With r²SCAN+rVV10, we obtain for Li3YBr6 in C2, No. 5 a mean atomic volume of 25.6 A^3/atom.